Computed values

According to r2SCAN, CN4Nb4Ti (C2/m) (+3% uniaxial strain along [100], other dimensions held) has a mean distance to the nearest neighbour of 2.172 Å, a shortest distance from N to its first shell of neighbours of 2.148 Å and a longest distance from N to its first shell of neighbours of 2.294 Å. At the PBEsol level, Sc5YN6 (C2/m) (+3% uniaxial strain along [100], other dimensions held) shows a mean distance to the nearest neighbour of 2.241 Å, a shortest distance from Y to its first shell of neighbours of 2.330 Å and a longest distance from Y to its first shell of neighbours of 2.398 Å. According to PBEsol, a 2D form of S2Se2TaW (+1.5% biaxial strain in its plane) has a mean distance to the nearest neighbour of 2.465 Å, a height between the outermost atoms of 3.200 Å, a shortest distance from Se to its first shell of neighbours of 2.545 Å and a longest distance from Se to its first shell of neighbours of 2.597 Å. According to r2SCAN, Mg2Pt (P6_222) (+2% biaxial strain in the (10-10) plane, other dimensions held) has a mean distance to the nearest neighbour of 2.747 Å, a shortest distance from Mg to its first shell of neighbours of 2.717 Å and a longest distance from Mg to its first shell of neighbours of 3.621 Å. At the PBEsol level, BaSrZr2O6 (Amm2) (+1.5% uniaxial strain along [010], other dimensions held) shows a mean distance to the nearest neighbour of 2.214 Å, a shortest distance from Sr to its first shell of neighbours of 2.680 Å and a longest distance from Sr to its first shell of neighbours of 3.218 Å. According to PBE, MoN2W (P-3m1) (+3% biaxial strain in the (0001) plane, other dimensions held) has a mean distance to the nearest neighbour of 2.220 Å, a shortest distance from Mo to its first shell of neighbours of 2.237 Å and a longest distance from Mo to its first shell of neighbours of 2.237 Å. According to PBE, sodium tetrafluoroaurate (I4/mcm) (+2% biaxial strain in the (110) plane, other dimensions held) has a mean distance to the nearest neighbour of 2.064 Å, a shortest distance from Na to its first shell of neighbours of 2.550 Å and a longest distance from Na to its first shell of neighbours of 2.571 Å. At the r2SCAN level, AgBiO2 (R-3m) (on the lattice of NaBiO2) shows a mean distance to the nearest neighbour of 2.432 Å and a mean distance from the Ag site to its 6 nearest neighbours of 2.548 Å. At the PBE level, Mo2W (Fmmm) (+2% biaxial strain in the (100) plane, other dimensions held) shows a mean distance to the nearest neighbour of 2.781 Å, a shortest distance from Mo to its first shell of neighbours of 2.781 Å and a longest distance from Mo to its first shell of neighbours of 2.785 Å. At the r2SCAN level, a 2D form of GaInSe2 shows a mean distance to the nearest neighbour of 2.562 Å, a height between the outermost atoms of 5.070 Å, a lattice constant a of 3.895 Å and a mean distance from the Se site to its 3 nearest neighbours of 2.562 Å. At the PBE level, Al2BGaP4 (Pm) (+2% biaxial strain in the (001) plane, other dimensions held) shows a mean distance to the nearest neighbour of 2.225 Å, a shortest distance from P to its first shell of neighbours of 2.019 Å and a longest distance from P to its first shell of neighbours of 2.475 Å. At the PBEsol level, Co2MoNb (P4mm) (on the lattice of NbW2Mo) shows a mean distance to the nearest neighbour of 2.584 Å and a mean distance from the Co site to its first shell of neighbours of 2.849 Å. At the PBEsol level, Mg2InGa3O8 (R-3m) (+1.6% biaxial strain in the (0001) plane, other dimensions held) shows a mean distance to the nearest neighbour of 2.029 Å, a shortest distance from Ga to its first shell of neighbours of 2.020 Å and a longest distance from Ga to its first shell of neighbours of 2.071 Å. According to PBEsol, ThCr2Si2-type BaCu2S2 (+2% uniaxial strain along [100], other dimensions held) has a mean distance to the nearest neighbour of 2.540 Å, a shortest distance from S to its first shell of neighbours of 2.364 Å and a longest distance from S to its first shell of neighbours of 2.385 Å. According to PBE, CoLa2NiSe6 (R-3) (+3% shear strain between [1-100] and [0001]) has a mean distance to the nearest neighbour of 2.570 Å, a shortest distance from Ni to its first shell of neighbours of 2.478 Å and a longest distance from Ni to its first shell of neighbours of 2.540 Å. According to PBE, NiPdSi2 (Pmc2_1) (-3% biaxial strain in the (100) plane, other dimensions held) has a mean distance to the nearest neighbour of 2.308 Å, a shortest distance from Pd to its first shell of neighbours of 2.381 Å and a longest distance from Pd to its first shell of neighbours of 2.742 Å.